DFT results

Formula	Space group	Case	Functional	Remark	Axial hyperfine parameter b of ⁹¹Zr (defined by A∥ = a + 2b) [MHz]
monoclinic zirconium oxide	-	Cl_O-O_i pair, charge -2, spin 1/2, on the O site with 3 Zr at a mean 2.09 Å, about C1 symmetry, nucleus: Zr with 7 O at 2.06 to 2.28 Å, 3.15 Å from the atom with the most spin	PBEsol on HSE06 geometries	hardly checked against measurements for such a metal; the orbital term is left out, and may be large; the isotropic part lacks core polarization	-5.92
HfZrO4 (hafnium zirconate)	Pc	La_Hf-Y_Hf pair, polar orthorhombic phase, Hf and Zr in alternate (001) planes, charge -1, spin 1/2, about C1 symmetry, nucleus: Zr with 7 O at 2.03 to 2.28 Å, 2.07 Å from the atom with the most spin	PBEsol on HSE06 geometries	this charge is never the stable one; the isotropic part lacks core polarization	0.51